Computed values

Task: estimate the r²SCAN result for the SrSbS2I (010) surface (P21/m) (thickness t = 10.5 Å).
Answer: ionization potential 5.46 eV